DFT results

At the HSE06 with spin-orbit coupling level, K2Na2Ca2Hg2BiSbAs2 (space group Pmn21) shows a HSE06 lowest direct band gap minus fundamental band gap, both including spin–orbit coupling of 0.00 eV. At the HSE06 with spin-orbit coupling level, Ag2Bi4O6(CO3) (space group Fmm2) shows a HSE06 lowest direct band gap minus fundamental band gap, both including spin–orbit coupling of 0.06 eV. According to HSE06 with spin-orbit coupling, CsPbH3 (space group R3m) has a HSE06 lowest direct band gap minus fundamental band gap, both including spin–orbit coupling of 0.01 eV.